Computed values

PET-OMat-S (machine-learned potential) predicts that SmAsO4 (samarium arsenate) (space group I41/a) ((001) in-plane biaxial strain of +0.8%) has a volume per atom of 12.8 Å³/atom. vdW-DF3-opt1 gives NbWMn4 (space group P-3m1) ((0001) in-plane biaxial strain of +3%) a theoretical energy gap of 0.00 eV. LDA+U gives MgTaVO6 (space group Cm) a volume per atom of 11.3 Å³/atom. AM05 predicts that Cd3Zn (space group Fm-3m) has a density of states within about 0.2 eV of the Fermi energy of 0.372 states/eV per atom and an average Fermi velocity of 15.08 10⁵ m/s.